Simulation summary

* Ag2CdGeS4 (Pmn21): r2SCAN G 16 GPa, elastic modulus 43 GPa
* Ag2TiO3 (C2/c): r2SCAN magnetic moment 0.00 μB per atom
* Na2Sn4O9 (P-3c1, #165): r2SCAN optical dielectric constant calculated with r2SCAN 3.83
* inverse spinel Mg2SnO4 (Imma, #74): r2SCAN magnetic moment 0.00 μB per atom